First-principles data

Task: estimate the PBE0-D3(BJ)//ωB97X-D3(BJ) result for the reaction IrF(NH2)(g) → Ir(NH2)(g) + F(g) (remark: not checked against measurements; a ground state's spin is unsure).
Answer: dissociation energy at 0 K 4.64 eV